DFT results

Mn2SnTe4 (Cmmm) by DFT-LDA (remark: not the ground state) → bulk modulus K 49 GPa
CdO2PSe (C2/m) by r2SCAN+D3(BJ) → min. optical phonon freq. at Γ (imag. as negative) 32.77 cm^-1
dimolybdenum boride (P-31m) by DFT (r2SCAN) → formation energy -0.1 eV per atom; vs expt.: Mo2B (tetragonal, I4/mcm): formation enthalpy = -106.8 kJ/mol
AgAu2Zn (P4mm) by DFT-LDA → formation energy -0.1 eV per atom
A15 V3Si (Pm-3n) by PBEsol+DMFT → maximum PM-phase persistent d-shell moment 0.275 μ_B, largest instantaneous d-shell magnetic moment 1.865 μ_B, effective mass enhancement 1.291
Al4As3N (Amm2) by hybrid DFT (HSE06) → V/N 19 Å^3/atom
Au2CTi2 (R-3m) by MACE-MPA-0 (machine-learned potential) → V/N 15 Å^3/atom
BaKO6Ru2 (Pmmm) by MACE-MPA-0 (machine-learned potential) → Voigt–Reuss–Hill shear modulus 63.16 GPa, Hill Young's modulus E_H 167.2 GPa, Poisson's ratio (Hill) 0.324, aggregate compressional wave velocity V_P 6.300 km s⁻¹, transverse acoustic velocity v_T in polycrystalline form 3.216 km s⁻¹, Debye temperature from elastic constants 457.4 K
AgHfSi (P-6m2) by DFT (PBEsol) → formation energy -0.3 eV per atom
CoO2Se2Sr2Zn (P3m1), -1.5% [11-20] uniaxial strain, lateral dimensions fixed by DFT (PBEsol) (remark: not the ground state) → strain energy per atom 1.448 meV/atom, axial stress under uniaxial loading (tensile positive) -1.685 GPa
CdLiNaS2Se2Si (P1) by r2SCAN+D3(BJ) → formation energy -1.0 eV per atom
AlPS2SeTe (P1) by DFT (r2SCAN) → V/N 27 Å^3/atom
BaCaZn (I4mm) by DFT (PBEsol) → formation energy -0.1 eV per atom
Bi2I2STe (P3m1) by rVV10 → CBM effective mass 1.66 m0
AlB2P3 (P3m1), [0001] axis strained uniaxially by -0.75% by HSEsol → theoretical lowest direct bandgap 2.252 eV
Cu2In4Ni (R-3m) by DFT (PBEsol) → min. optical phonon freq. at Γ (imag. as negative) 76.80 cm^-1
ilmenite-type zinc metatitanate (R-3), biaxial ε_∥ = +1.2%, (0001) plane by PBEsol+DMFT → maximum PM-phase persistent d-shell moment 0.030 μ_B, largest instantaneous d-shell magnetic moment 1.169 μ_B
AlBeGaTe4 (I-4), biaxial ε_∥ = -0.8%, (001) plane by hybrid DFT (HSE06) → theoretical lowest direct bandgap 2.374 eV, strain energy per atom 0.798 meV/atom, average in-plane stress (σ_xx + σ_yy)/2 (tensile > 0) -0.564 GPa
Cs2AgRhH6 (P-3m1) by evGW0@r2SCAN → theoretical lowest direct bandgap 4.716 eV
Hf5Ta3V4 (I4mm) by rVV10 (remark: doubtful: it includes the strain energy of another functional's geometry) → formation energy 0.1 eV per atom
F6Na8S (R-3) by DFT (PBEsol) → V/N 16 Å^3/atom
AgCuGe2La (I-4m2) by hybrid DFT (HSE06) (remark: doubtful: it includes the strain energy of another functional's geometry) → formation energy -0.6 eV per atom
FeNb5 (P4/mmm), +1.6% (001) biaxial strain, out-of-plane dimension fixed by DFT (r2SCAN) → density of electronic states g(E) within roughly 0.2 eV on either side of the Fermi level 1.072 states/eV per atom, spin polarization around the Fermi energy 7.31 %, maximum local spin moment 2.280 μ_B, strain energy per atom 9.726 meV/atom, average in-plane stress (σ_xx + σ_yy)/2 (tensile > 0) 5.550 GPa
AsGa5N2P2 (R3m) by PET-OMat-S (machine-learned potential) → bulk modulus K 85 GPa